Crystal & Space group & System & Theory & Remark & Result \\
\hline
Ti3MoC4 (titanium molybdenum carbide) & C2/m, No. 12 & (010) surface, film 7.6 angstroms in thickness & PBEsol & - & E_surf 3.6 J/m2 \\
Sr2PdAl intermetallic & R3m, No. 160 & (11-20) surface, film 17.4 angstroms in thickness & r²SCAN & - & E_vac − EF 2.9 eV \\
CoCu2Al intermetallic & C2/m, No. 12 & (010) surface, film 8.1 angstroms in thickness & HSE06 & - & magnetic moment 0.4 Bohr magnetons per atom \\
MgZnGe2P4 & I-4, No. 82 & - & r²SCAN & - & atomic volume 21 Å³ per atom \\
Ni5Al intermetallic & P-62m, No. 189 & - & PBEsol & - & bulk modulus 212 GPa \\
BeHgS2 (beryllium mercury sulfide) & Pna2_1, No. 33 & (100) surface, film 12.8 angstroms in thickness & HSE06 & - & mean distance to the closest neighbouring atom 2.172 Å; film thickness measured between the outermost atomic centers 11.29 Å; shortest interatomic contact 1.984 Å \\
SbVO4 & I4_1/a, No. 88 & - & LDA & - & E_f -2.2 eV/atom \\
RuSn2 intermetallic & I4/mcm, No. 140 & Fe-for-Ru substitution, substituted fraction x = 1/8 & LDA & - & electronic density of states near the Fermi level (within about 0.4 eV) 0.672 states/eV per atom; spin polarization near the Fermi level -11.70 %; total magnetic moment per cell 2.246 μB; largest single-site spin moment (m_max) 2.010 μB \\
WMo5C3 (tungsten molybdenum carbide) & Cm, No. 8 & - & r²SCAN & - & a 15.86 Å; b 3.054 Å; lattice parameter c 4.641 Å \\
Sr2Rh4BiSb3 (strontium rhodium bismuth antimonide) & C222, No. 21 & Sn-for-Sb substitution (5-fold site), substituted fraction x = 1/9 & HSE06 & - & electronic density of states near the Fermi level (within about 0.4 eV) 0.465 states/eV per atom \\
Mn5FeCo4 intermetallic & P4/mmm, No. 123 & (110) surface, film 7.9 angstroms in thickness & optPBE-vdW & - & electronic density of states near the Fermi level (within about 0.2 eV) 1.495 states/eV per atom; spin polarization near the Fermi level 17.27 %; largest single-site spin moment (m_max) 3.266 μB \\
A15 V3Co & - & - & optB88-vdW & - & electronic density of states near the Fermi level (within about 0.4 eV) 1.093 states/eV per atom \\
MgLaPd2Al & P4/nmm & - & PBEsol & - & atomic volume 20 Å³ per atom \\
Hf2GeN & P6_3/mmc, No. 194 & (11-20) surface, film 6.4 angstroms in thickness & HSE06 & doubtful & electronic density of states near the Fermi level (within about 0.2 eV) 0.454 states/eV per atom \\
CsCuSe4 (cesium copper selenide) & P2_12_12_1, No. 19 & neutral vacant Cs site, 48-atom supercell, elemental reference states & r²SCAN & doubtful: it includes the strain energy of another functional's geometry & formation energy 3.3 eV \\
HfBr2I2 & P-1, No. 2 & Cl-for-I substitution, substituted fraction x = 1/12 & HSE06+D3(BJ) & - & calculated max. energy gap near EF 3.386 eV; calculated ε(lowest unoccupied) − ε(highest occupied) 3.386 eV \\
RbKSb2S4 & C2 & (100) surface, 11.4 Å film & r2SCAN+D3(BJ) & - & E_surf 0.4 J/m2 \\
FeAl6 intermetallic & Cmcm, No. 63 & Co-for-Al substitution (site 3 of 3), substituted fraction x = 1/24 & PET-OMat-S (machine-learned potential) & - & substitution energy E_sub 0.3 eV \\
FeB-type YCu & - & neutral interstitial Cu, periodic cell with 32 atoms & HSEsol & - & electronic density of states near the Fermi level (within about 0.4 eV) 0.569 states/eV per atom \\
CaLa5Au6 & C2/m & neutral Au vacancy (next to 6 Au, 2 Ca and 6 La), 24-atom cell, from the pure elements & PBEsol & - & formation energy 1.7 eV \\
Ba8Cu5AuZn2 intermetallic & Fmm2, No. 42 & - & LDA & doubtful: it includes the strain energy of another functional's geometry & mixing energy relative to Ba4Au3Zn and Ba4Cu3Zn in the Pmm2 structure 0.225 meV/atom \\
NiAl2O4 & I41/amd & Pb substituting for Al, 1 in 8 & r²SCAN & doubtful: the run may have ended in a false, metastable or unconverged electronic or spin state & substitution energy E_sub 6.7 eV \\
SnGe3Si2N8 & C2/m & neutral Ge vacancy (4-fold site), 28-atom cell & MGGAC & - & total magnetic moment per cell 4 μB; largest single-site spin moment (m_max) 0.661 μB \\
Sc4FeCo3 intermetallic & Fmmm, No. 69 & - & r²SCAN & - & a 6.201 Å; b 6.204 Å; lattice parameter c 12.40 Å; theoretical density 5.743 g/cc; mean distance to the closest neighbouring atom 2.681 Å; Sc–neighbour distance averaged over the 8 closest atoms 2.685 Å \\
silver ferrite (AgFeO2) & C2/c, No. 15 & (001) surface, film 9.9 angstroms in thickness & r²SCAN & doubtful & E_vac − EF 4.2 eV \\
La2Ir4InAs3 & P-4m2 & neutral As interstitial, 30-atom cell, from the pure elements & PBEsol & - & formation energy 1.2 eV \\
Y2Rh2Au intermetallic & P4/mbm, No. 127 & (100) surface, film 7.1 angstroms in thickness & r²SCAN & - & E_surf 1.5 J/m2 \\
LaFeCoAsN & Cmc2_1, No. 36 & - & r²SCAN & doubtful: the reference from which the result counts may be unsound & mixing energy relative to LaCo2AsN and LaFe2AsN in the Cmcm structure -97.48 meV/atom \\
Hg2GeTe4 & I-4, No. 82 & Au-for-Hg substitution (site 2 of 2), substituted fraction x = 1/10 & SevenNet-0 (machine-learned potential) & - & substitution energy E_sub 0.0 eV \\
BaZnAl3 intermetallic & I-4m2, No. 119 & (100) surface, film 11.2 angstroms in thickness & MACE-MPA-0 (machine-learned potential) & - & E_surf 0.7 J/m2 \\
Mg3Y3PdGa2 & P31m & neutral Pd-on-Ga antisite, 27-atom cell & LAK & - & electronic density of states near the Fermi level (within about 0.4 eV) 0.679 states/eV per atom \\
YNi2Al2 intermetallic & I4/mmm, No. 139 & (100) surface, film 7.9 angstroms in thickness & PBEsol & - & E_surf 1.7 J/m2 \\